crystal; symmetry; theory; remark; result
orthorhombic Cu1 Te3 Y4; Cmmm, No. 65; Boltzmann equation in the hybrid HSE06; "without scattering by electrons; metallic, and in good metals electrons carry most of the heat; the lattice part leaves out scattering by electrons, so may be too high"; "ratio of the best direction's lattice thermal conductivity to the worst's at 300 K by the Boltzmann equation in HSE06 1.29; lattice thermal conductivity in its worst direction at 300 K by the Boltzmann equation in HSE06 6.38 W/(m K); mean lattice thermal conductivity in HSE06 at 300 K 7.42 W/(m K)"
orthorhombic Ga1 P1 Sc2; Cmcm, No. 63; Boltzmann equation in the hybrid HSE06; "without scattering by electrons; metallic, and in good metals electrons carry most of the heat; the lattice part leaves out scattering by electrons, so may be too high"; "ratio of the best direction's lattice thermal conductivity to the worst's at 300 K by the Boltzmann equation in HSE06 2.95; lattice thermal conductivity in its worst direction at 300 K by the Boltzmann equation in HSE06 5.11 W/(m K); mean lattice thermal conductivity at 300 K by the Boltzmann equation in HSE06 11.02 W/(m K)"
rhombohedral As1 Cu1 Ge1 Se1; R3m, No. 160; Boltzmann equation in the hybrid HSE06; "without scattering by electrons; metallic, and in good metals electrons carry most of the heat; the lattice part leaves out scattering by electrons, so may be too high"; "ratio of the best direction's lattice thermal conductivity to the worst's at 300 K by the Boltzmann equation in HSE06 1.37; lattice thermal conductivity in its worst direction at 300 K by the Boltzmann equation in HSE06 9.54 W/(m K); mean lattice thermal conductivity in HSE06 at 300 K 11.9 W/(m K)"
triclinic Cu2 Mg1 O8 P2; P1, No. 1; Boltzmann equation in the hybrid HSE06; without scattering by spins; "ratio of the best direction's lattice thermal conductivity to the worst's at 300 K by the Boltzmann equation in HSE06 1.91; lattice thermal conductivity in its worst direction at 300 K by the Boltzmann equation in HSE06 4.44 W/(m K); mean lattice thermal conductivity in HSE06 at 300 K 6.54 W/(m K)"